DFT results

formula  space group  system  theory  remark  ²⁹Si Fermi contact term [MHz]  silicon-29 dipolar hyperfine coupling constant (A∥ − A_iso)/2 [MHz]
diamond cubic Si  No. 227  substitutional Ni, charge -1, spin 1/2, about Cs symmetry, nucleus: Si with 4 Si at 2.35 to 2.40 Å, 3.64 Å from the atom with the most spin, mean of 4 alike  DD-PBE0 on HSE06 geometries  not the lowest state that a search found; the ground state is unsure; the isotropic part lacks core polarization  -18.4  -2.48